Task: estimate the r2SCAN+SOC result for the (100) surface plane of Ga6P3Sb2As (C2) (18.4 Å film) (remark: doubtful: it includes the strain energy of another functional's geometry).
Answer: surface energy per unit area 0.62 J/m²

Q: What does DFT (PBEsol) give for the (110) surface plane of ZnMn (Pm-3m) (12.5 Å film)?
A: The surface energy per unit area is 1.87 J/m².

Q: What does DFT (PBE) give for the (11-20) surface of MgCdS2 (P3m1) (6.2 Å film)?
A: The surface energy per unit area is 0.44 J/m².

Task: estimate the AM05 result for the (001) surface plane of AgSr2O4 (I4/mmm) (18.7 Å film) (remark: doubtful: the reference from which the result counts may be unsound).
Answer: surface energy per unit area 0.72 J/m²

Task: estimate the SevenNet-l3i5+D3(BJ) (machine-learned potential) result for the (110) surface plane of tantalum pentoxide (Cmmm) (3.7 Å film).
Answer: surface energy per unit area 0.74 J/m²

Task: estimate the r2SCAN meta-GGA result for the (101) surface of LaRu2P2 (I4/mmm) (11.3 Å film) (remark: doubtful: it includes the strain energy of another functional's geometry).
Answer: surface energy per unit area 1.56 J/m²

Q: What does r2SCAN+SOC give for the (010) surface of Pt3Se2Te4 (Cm) (4.0 Å film) (remark: doubtful: it includes the strain energy of another functional's geometry)?
A: The surface energy per unit area is 0.42 J/m².

Task: estimate the revPBE result for the (0001) surface of dhcp La (P63/mmc) (15.2 Å film) (remark: doubtful: it includes the strain energy of another functional's geometry).
Answer: surface energy per unit area 0.63 J/m²

Task: estimate the r2SCAN meta-GGA result for the (100) surface plane of θ-CuAl2 (12.0 Å film).
Answer: surface energy per unit area 1.48 J/m²

Task: estimate the CHGNet 0.3.0 (machine-learned potential) result for the (001) surface plane of magnesium metasilicate (Pnma) (7.2 Å film).
Answer: surface energy per unit area 0.98 J/m²

Task: estimate the DFT (PBEsol) result for the (010) surface plane of Al3CuNi2 (Cmmm) (12.3 Å film).
Answer: surface energy per unit area 1.72 J/m²

Task: estimate the DFT (PBEsol) result for the (11-20) surface of TaWN2 (P-6m2) (5.8 Å film).
Answer: surface energy per unit area 2.56 J/m²

Task: estimate the DFT (PBEsol) result for the (110) surface plane of AlCoAg (I4mm) (10.2 Å film).
Answer: surface energy per unit area 1.76 J/m²

Task: estimate the WC result for the (10-10) surface of NiAs-type CrSb (P63/mmc) (10.3 Å film) (remark: doubtful: it includes the strain energy of another functional's geometry).
Answer: surface energy per unit area 1.16 J/m²

Task: estimate the PBE+D3(BJ) result for the (11-20) surface plane of ZnCdSSe (R3m) (8.0 Å film) (remark: doubtful: it includes the strain energy of another functional's geometry).
Answer: surface energy per unit area 0.50 J/m²

Q: What does WC give for the (110) surface of ZnPb (Pm-3m) (15.5 Å film)?
A: The surface energy per unit area is 0.56 J/m².

Task: estimate the PBEsol+D3 result for the (010) surface plane of cadmium orthosilicate (Pbam) (9.7 Å film) (remark: doubtful: it includes the strain energy of another functional's geometry).
Answer: surface energy per unit area 1.75 J/m²

Task: estimate the PET-OMat-S (machine-learned potential) result for the (100) surface plane of rutile chromium dioxide (11.0 Å film).
Answer: surface energy per unit area 1.21 J/m²

Q: What does DFT (PBE) give for the (10-10) surface plane of CuAl (R-3m) (6.4 Å film) (remark: doubtful: it includes the strain energy of another functional's geometry)?
A: The surface energy per unit area is 0.97 J/m².

Task: estimate the SevenNet-l3i5+D3(BJ) (machine-learned potential) result for the (010) surface plane of M-type yttrium tantalate (5.5 Å film).
Answer: surface energy per unit area 1.53 J/m²

Q: What does DFT (PBE) give for the (100) surface plane of Ga5PAs2Sb2 (Imm2) (4.2 Å film)?
A: The surface energy per unit area is 0.40 J/m².

Q: What does DFT-LDA give for the (100) surface of orthorhombic MgGeN2 (Pna21) (10.9 Å film)?
A: The surface energy per unit area is 1.94 J/m².

Task: estimate the DFT-LDA result for the (11-20) surface plane of NaNCO (R3m) (8.6 Å film).
Answer: surface energy per unit area 0.30 J/m²

Task: estimate the r2SCAN+rVV10 result for the (111) surface plane of cobalt (Fd-3m) (13.2 Å film) (remark: doubtful: it includes the strain energy of another functional's geometry).
Answer: surface energy per unit area 3.01 J/m²
Experimentally, Co (Fm-3m) has a mean surface energy of 1.95 J/m² (solid-vapour, near melting point).

Q: What does DFT (PBEsol) give for the (001) surface of C54 TiSi2 (Fddd) (4.3 Å film) (remark: doubtful: it includes the strain energy of another functional's geometry)?
A: The surface energy per unit area is 2.14 J/m².

Task: estimate the PET-OMAD-S (machine-learned potential) result for the (11-20) surface plane of CuIr (R-3m) (5.3 Å film).
Answer: surface energy per unit area 2.73 J/m²

Task: estimate the PET-OMAD-S (machine-learned potential) result for the (110) surface of LiBi (P4/mmm) (11.8 Å film).
Answer: surface energy per unit area 0.44 J/m²

Task: estimate the DFT (PBEsol) result for the (101) surface of Ba2Mg (I4/mcm) (14.0 Å film).
Answer: surface energy per unit area 0.37 J/m²

Task: estimate the DFT (PBE) result for the (001) surface of MnP-type MoAs (Pnma) (9.7 Å film).
Answer: surface energy per unit area 1.93 J/m²

Q: What does SevenNet-l3i5 (machine-learned potential) give for the (010) surface of Li2PdO2 (Immm) (5.7 Å film)?
A: The surface energy per unit area is 0.58 J/m².

Q: What does PBE+D3(BJ) give for the (11-20) surface plane of ordered Mg0.5Zn0.5O (R-3m) (6.1 Å film) (remark: doubtful: it includes the strain energy of another functional's geometry)?
A: The surface energy per unit area is 2.09 J/m².

Q: What does SevenNet-l3i5 (machine-learned potential) give for the (11-20) surface of CoMnN2 (R3m) (8.9 Å film)?
A: The surface energy per unit area is 1.07 J/m².